When HgZn2Te3 (space group C222_1) is calculated with DD-RSH-CAM, the computed E_g is 1.5 eV.
When Pd2In3 (space group P-3m1) (+1.2% uniaxial strain along [0001]) is calculated with optB88-vdW, the average DOS within approximately ±0.2 eV of the Fermi level is 0.326 states/eV per atom and the tension-positive uniaxial stress is 1.234 GPa.